magnesium- and tungsten-codoped Hf0.5Zr0.5O2, space group Pbcn (No. 60), cation-site fractions 6.25% Mg and 6.25% W, stress-free, one quasi-random Hf14Zr14Mg2W2O64 cell; HSE06 on r2SCAN+rVV10 geometries (remark: not checked against measurements); HOMO energy relative to the polar Pca2_1 phase, anion-aligned -0.30 eV; CBO with respect to the polar Pca21 phase, aligned at the anions 0.05 eV
non-polar orthorhombic Hf0.75Zr0.25O2 (space group Pbcn) doped with 6.25 cat.% Gd and charge-balanced by oxygen vacancies on 1.56% of oxygen sites, stress-free, one quasi-random Hf23Zr7Gd2O63 cell; HSE06 on r2SCAN+rVV10 geometries (remark: not checked against measurements; 4f levels left out); HOMO energy relative to the polar Pca2_1 phase, anion-aligned -0.32 eV; CBO with respect to the polar Pca21 phase, aligned at the anions -0.13 eV
non-polar orthorhombic (Pbcn) Hf0.5Zr0.5O2 with Se on 6.25% of the anion sites, stress-free, one quasi-random Hf16Zr16O60Se4 cell; HSE06 on r2SCAN+rVV10 geometries (remark: not checked against measurements); HOMO energy relative to the polar Pca2_1 phase, anion-aligned -0.52 eV; CBO with respect to the polar Pca21 phase, aligned at the anions 0.25 eV
HfO2:Pr (6.25 cat%) in the monoclinic P21/c phase with compensating V_O on 1.56% of sites, stress-free, one quasi-random Hf30Pr2O63 cell; HSE06 on r2SCAN+rVV10 geometries (remark: not checked against measurements; 4f levels left out); HOMO energy relative to the polar Pca2_1 phase, anion-aligned 0.00 eV; CBO with respect to the polar Pca21 phase, aligned at the anions 0.11 eV
monoclinic (P21/c) HfO2 with Mg on 3.12% of the cation sites and Mo on 3.12% of the cation sites, stress-free, one quasi-random Hf30MgMoO64 cell; HSE06 on r2SCAN+rVV10 geometries (remark: not checked against measurements); HOMO energy relative to the polar Pca2_1 phase, anion-aligned 0.01 eV; CBO with respect to the polar Pca21 phase, aligned at the anions -0.10 eV
Hf0.25Zr0.75O2:Sr (6.25 cat%) in the monoclinic P21/c phase with compensating V_O on 3.12% of sites, stress-free, one quasi-random Zr23Hf7Sr2O62 cell; HSE06 on r2SCAN+rVV10 geometries (remark: not checked against measurements); HOMO energy relative to the polar Pca2_1 phase, anion-aligned -0.01 eV; CBO with respect to the polar Pca21 phase, aligned at the anions 0.11 eV
antipolar orthorhombic (Pbca) ZrO2 with Ba on 6.25% of the cation sites and Ta on 12.5% of the cation sites, stress-free, one quasi-random Zr26Ta4Ba2O64 cell; HSE06 on r2SCAN+rVV10 geometries (remark: not checked against measurements); HOMO energy relative to the polar Pca2_1 phase, anion-aligned 0.05 eV; CBO with respect to the polar Pca21 phase, aligned at the anions -0.14 eV
monoclinic (P21/c) HfO2 with Mg on 6.25% of the cation sites and Mo on 6.25% of the cation sites, stress-free, one quasi-random Hf28Mg2Mo2O64 cell; HSE06 on r2SCAN+rVV10 geometries (remark: not checked against measurements); HOMO energy relative to the polar Pca2_1 phase, anion-aligned 0.02 eV; CBO with respect to the polar Pca21 phase, aligned at the anions -0.10 eV
Tm-doped antipolar orthorhombic Pbca Hf0.5Zr0.5O2 with 6.25% Tm on the cation sites and 1.56% charge-compensating O vacancies on the O sites, stress-free, one quasi-random Hf15Zr15Tm2O63 cell; HSE06 on r2SCAN+rVV10 geometries (remark: not checked against measurements; 4f levels left out); HOMO energy relative to the polar Pca2_1 phase, anion-aligned -0.10 eV; CBO with respect to the polar Pca21 phase, aligned at the anions 0.03 eV